Mo1 Pb31 Se32 (I4/mmm, No. 139) | r2SCAN+rVV10 (remark: the magnetic order is undecided) | magnetic moment per atom: 0.1 μB per atom
O6 Pb1 Sn1 Ti2 (Amm2, No. 38) | r²SCAN | magnetic moment per atom: 0.0 μB per atom
Cl6 Mn1 Nb1 (P-31c, No. 163) | r²SCAN (remark: the magnetic order is undecided) | magnetic moment per atom: 0.8 μB per atom
K1 P3 Si2 (C2/c, No. 15) | r²SCAN | magnetic moment per atom: 0.0 μB per atom
DyPdCu4 (F-43m) | r²SCAN (remark: 4f moments left out) | magnetic moment per atom: 0.0 μB per atom
Cu17 Sc2 (R-3m, No. 166) | r²SCAN | magnetic moment per atom: 0.0 μB per atom
Fe4 Ni5 (I4/mmm, No. 139) | r²SCAN | magnetic moment per atom: 1.7 μB per atom
O13 Ti8 (R-3, No. 148) | HSE06 | magnetic moment per atom: 0.3 μB per atom
Ca3 In1 N3 (P6_3/m, No. 176) | r²SCAN | magnetic moment per atom: 0.0 μB per atom
C4H4N2S2 (P2_1/c, No. 14) | r2SCAN+rVV10 | magnetic moment per atom: 0.0 μB per atom
indium monotelluride (P6_3/mmc, No. 194) | r²SCAN | magnetic moment per atom: 0.0 μB per atom
S2 Sb3 Te2 (C2/m, No. 12) | r2SCAN+rVV10 | magnetic moment per atom: 0.0 μB per atom
As2 Ga2 Sr1 (P2/m, No. 10) | r2SCAN+rVV10 | magnetic moment per atom: 0.0 μB per atom
defect chalcopyrite CdAl2Te4 | r2SCAN+rVV10 | magnetic moment per atom: 0.0 μB per atom
Ca2 Cu2 Hf1 S5 (C2/m, No. 12) | r2SCAN+rVV10 | magnetic moment per atom: 0.0 μB per atom
La4ScTe5 (R-3m) | r2SCAN+rVV10 | magnetic moment per atom: 0.0 μB per atom
TmNiGe2 (Cmcm) | r²SCAN (remark: 4f moments left out) | magnetic moment per atom: 0.0 μB per atom
BaCd15Be8O24 (P1) | r2SCANh | magnetic moment per atom: 0.0 μB per atom
Ag2 La1 Mg3 (P6/mmm, No. 191) | r2SCAN+rVV10 | magnetic moment per atom: 0.0 μB per atom
Mg1 Ru2 Y3 (P4/mmm, No. 123) | r²SCAN | magnetic moment per atom: 0.0 μB per atom
Y3Te2Se (C2/m) | PBEsol | magnetic moment per atom: 0.0 μB per atom
ZrTa2C2 (R-3m) | r2SCAN+rVV10 | magnetic moment per atom: 0.0 μB per atom
Ba1 Ca2 O7 Ti2 (I4/mmm, No. 139) | r²SCAN | magnetic moment per atom: 0.0 μB per atom
PbFCl-type neodymium oxychloride | r2SCAN+rVV10 (remark: 4f moments left out) | magnetic moment per atom: 0.0 μB per atom